Computed values

## wurtz-kesterite Li₂ZnSnS₄
r2SCAN results
bulk modulus: 42 GPa

## NP-LaPdSn
r2SCAN results
bulk modulus: 81 GPa

## Rb2Zr9Ru12Al5Sb2 (P-4m2)
r2SCAN results
bulk modulus: 58 GPa

## Au1 Ga1 Pd2 (#127)
r2SCAN results
bulk modulus: 157 GPa